First-principles data

Task: estimate the r2SCAN+rVV10 result for C18H30Ag6N4O18S2 (P-1).
Answer: distance to the next valence band 0.04 eV

Q: What does r2SCAN+U give for Na2SrVO(PO4)2 (Pnma)?
A: The bulk over shear modulus is 1.77, the longitudinal sound speed is 6.56 km/s, the transverse sound speed is 3.72 km/s, the mean sound speed is 4.14 km/s, the Debye temperature is 538 K and the minimum lattice thermal conductivity is 1.5 W/(m K).

Q: What does r2SCAN+rVV10 give for C12H12Cl2CuN4O10 (P-1)?
A: The site moments (Cu) is 0.68 μB.

Task: estimate the r2SCAN result for ordered CaMg0.75Zn0.25 (P4/mmm).
Answer: colour CIELAB (L*) 82, colour CIELAB (a*) -1, colour CIELAB (b*) 1 and colour CIELAB (C*) 1